DFT results

Nb2GeSe2 (space group R-3m), -2.4% uniaxial strain along [1-100]; rev-vdW-DF2; near-Fermi-level density of states (DOS, window half-width ≈ 0.2 eV): 0.604 states/eV per atom; elastic strain energy: 3.530 meV atom⁻¹; stress along the uniaxial loading direction (positive for tension): -2.230 GPa
TiMoReS6 (space group P3m1), at 4 GPa; HSE06; near-Fermi-level density of states (DOS, window half-width ≈ 0.2 eV): 0.203 states/eV per atom; spin polarisation near the Fermi level: 76.63 %; maximum local spin moment: 0.626 Bohr magnetons
IrCu4 (space group Immm); r2SCAN; near-Fermi-level density of states (DOS, window half-width ≈ 0.2 eV): 0.548 states/eV per atom
PdHgIn4 (space group P4/mmm), keeping the PdZnIn4 lattice; vdW-DF3-opt2; near-Fermi-level density of states (DOS, window half-width ≈ 0.2 eV): 0.347 states/eV per atom
Sr2Zn3Ga4Pb (space group P-4m2), uniaxial [110] strain of +1.6%, laterally clamped; mBEEF; near-Fermi-level density of states (DOS, window half-width ≈ 0.2 eV): 0.330 states/eV per atom
Cr2Ir (space group C2/m); LDA; near-Fermi-level density of states (DOS, window half-width ≈ 0.2 eV): 0.953 states/eV per atom
Hf2WSe3Te3 (space group P3m1); LDA; near-Fermi-level density of states (DOS, window half-width ≈ 0.2 eV): 0.254 states/eV per atom
C54 titanium digermanide (space group Fddd), (010) biaxial strain, ε = +1%; LDA; near-Fermi-level density of states (DOS, window half-width ≈ 0.2 eV): 0.380 states/eV per atom